| crystal | symmetry | theory | remark | bulk modulus B0 [GPa] | observed |
|---|---|---|---|---|---|
| monoclinic Nb2Mo3 | C2/m | MACE-MPA-0 (machine-learned potential) | - | 269 | - |
| monoclinic LiSbSe2 | P2_1/m | PET-OMat-S (machine-learned potential) | doubtful | 37 | - |
| tetragonal MoCrAl | I4mm | PBE | doubtful | 184 | - |
| monoclinic Ti7C2N5 | C2/m | PET-OMat-S (machine-learned potential) | - | 258 | - |
| Ga5AlAsSb5 | Cm | PET-OMat-S (machine-learned potential) | - | 46 | - |
| Cd4SeS2Te | Pmm2 | PBEsol | - | 54 | - |
| rhombohedral Na2MnTa3O8 | R3m | PET-OMat-S (machine-learned potential) | - | 114 | - |
| V2Mn | P-3m1 | SevenNet-l3i5 (machine-learned potential) | - | 175 | - |
| triclinic Na2ZrSe3 | P-1 | MACE-MPA-0 (machine-learned potential) | - | 28 | - |
| cubic KNaNiF6 | F-43m | PET-MAD-S 1.6 (machine-learned potential) | - | 29 | - |
| In3Sb3SeTe4S4 | Cm | MACE-MPA-0+D3(BJ) (machine-learned potential) | - | 32 | - |
| orthorhombic Mn3Co3Ge2 | Amm2 | PET-OMat-S (machine-learned potential) | - | 125 | - |
| orthorhombic CoCuSi2 | Pmn2_1 | MACE-MPA-0 (machine-learned potential) | - | 141 | - |
| PbSiC2 | P3m1 | PET-MAD-S 1.6+D3(BJ) (machine-learned potential) | - | 134 | - |
| tetragonal MgCdSi2As4 | I-4 | PBEsol | - | 65 | - |
| rhombohedral La2ScAlO6 | R-3 | r²SCAN | - | 183 | - |
| monoclinic Hg2AlIn3Te8 | C2 | MACE-MPA-0+D3(BJ) (machine-learned potential) | - | 31 | - |
| orthorhombic Fe2CoNi | Pmmm | SevenNet-0 (machine-learned potential) | - | 164 | - |
| TaNb3CN3 | Pmm2 | PBEsol | - | 329 | - |
| monoclinic Cs2Y2Hg2Se3S3 | Cm | MACE-MPA-0 (machine-learned potential) | - | 24 | - |
| orthorhombic GaAlSbAs | I2_12_12_1 | PET-OMAD-S (machine-learned potential) | - | 56 | - |
| monoclinic NaLiSc2F8 | P2/m | PBE | - | 63 | - |
| monoclinic GeSi5 | C2/m | GFN1-xTB (tight binding) | - | 84 | - |
| hexagonal CoCu | P-6m2 | PBE | - | 167 | - |
| cubic VNiSi | F-43m | MACE-MPA-0 (machine-learned potential) | - | 168 | - |
| orthorhombic CdAl2 | Immm | PBEsol | - | 70 | - |
| bcc tantalum | - | PBEsol | - | 208 | bulk modulus = 200 GPa (300 K) |
| rhombohedral PbCdTe2 | R-3m | PBE | - | 42 | - |
| orthorhombic PtNi3Ge2Si2 | Amm2 | PBE | - | 151 | - |
| triclinic InGa5As2P4 | P1 | GFN1-xTB (tight binding) | - | 68 | - |
| Ruddlesden–Popper cesium tetrachlorocadmate | - | PBE | - | 17 | - |
| tetragonal Ba2HfZrO6 | P4/mmm | PBE+D3(BJ) | - | 158 | - |